Calculated properties

| compound | space group | theory | computed band gap [eV] |
|---|---|---|---|
| YScAlN3 | P21 | PBE | 2.21 |